PBE predicts that ordered Nb$_{0.25}$Ta$_{0.75}$Ge [Pmmm] has a ΔE$_{f}$ of -0.09 eV per atom.